Task: estimate the DFT-r2SCAN result for Y2ScZrO in P4/mmm.
Answer: interband imaginary permittivity ε″ at 0.5 eV 69, interband imaginary permittivity ε″ at 0.75 eV 51, interband imaginary permittivity ε″ at 1 eV 31, interband imaginary permittivity ε″ at 1.25 eV 27, interband imaginary permittivity ε″ at 1.5 eV 19 and interband imaginary permittivity ε″ at 2 eV 20

Task: estimate the r2SCAN+U result for trigonal RbLiNpBr6 in P-31c, trigonal.
Answer: per-atom electron population of the occupied Rb(4p) states 6.0, rubidium 4p band centre (filled states only, valence band top at zero) -9.11 eV, per-atom electron population of the occupied Np(6d) states 2.2, per-atom electron population of the occupied Np(5f) states 3.8, neptunium 5f band centre (filled states only, valence band top at zero) -0.85 eV and per-atom electron population of the occupied Br(4p) states 5.4